Computed values

HfTa2N (P4/nmm), dilute Bi solute by r²SCAN => heat of solution of Bi 1.58 eV, heat of solution of Bi at saturation 1.58 eV, change of volume by one atom of Bi 4.6 Å³
AlHg$_{2}$CuTe$_{4}$ (Pmn2$_{1}$, No. 31) by HSE06 with spin-orbit coupling where it matters, at 300 K => density-of-states mass of the holes in HSE06 0.38 mₑ
Rb4CdCl6 (R-3c) by r2SCAN+rVV10 => shear modulus 11 GPa, Young's modulus 28 GPa
GaTa$_{4}$C$_{2}$ (Cmcm, No. 63) by GGA-PBEsol => shear modulus 112 GPa, Young's modulus 294 GPa
Sn$_{2}$OCN$_{2}$ (Pccn, No. 56) by HSE => calculated least direct gap 2.10 eV, calculated band gap with spin-orbit coupling 1.70 eV
B$_{6}$P (R$\bar{3}$m, No. 166) by r2SCAN+rVV10 => volume 8.7 Å³/atom
ordered Mg$_{0.25}$Zn$_{0.75}$S (P$\bar{4}$3m, No. 215) by r2SCAN+U, scaled to measurement => energy of Mn²⁺'s emission from r2SCAN+U 2.18 eV
V4Zn5 (I4/mmm) by r2SCAN+rVV10 => elongation of the equilibrium shape 1.07, flatness of the equilibrium shape 1, share of the equilibrium shape on its main form of face 29 %, mean surface energy of the equilibrium shape 2.09 J/m², formation energy of a 5 nm particle 0.137 eV per atom, sphericity of the equilibrium shape 0.96
AlKSb$_{4}$ (Pnma, No. 62) by r²SCAN => energy of the cheapest swap of two unlike atoms 1.32 eV
Rh$_{5}$NbTi$_{6}$ (Immm, No. 71), compare: mixture by RPBE => band gap in RPBE 0.00 eV
ilmenite-type MnZnO$_{3}$ by r²SCAN => bulk modulus 195 GPa
Bi$_{8}$Pd$_{7}$NbY$_{8}$ (F$\bar{4}$3m, No. 216), (210)-oriented surface by r²SCAN => surface energy 1.08 J/m2
FeMg$_{14}$CaO$_{16}$ (Pmmm, No. 47) by r2SCAN+U+rVV10 => shear modulus 124 GPa, Young's modulus 297 GPa
Rh$_{2}$YSi$_{2}$ (I4/mmm, No. 139), (103)-oriented surface by r²SCAN => surface energy 1.73 J/m2
AlCd$_{2}$AgTe$_{4}$ (I$\bar{4}$2m, No. 121) by G0W0 with spin-orbit coupling => calculated band gap 1.81 eV
K$_{16}$Na$_{16}$GeO$_{48}$Te$_{15}$ (P3, No. 143) by HSE => calculated band gap with spin-orbit coupling 4.72 eV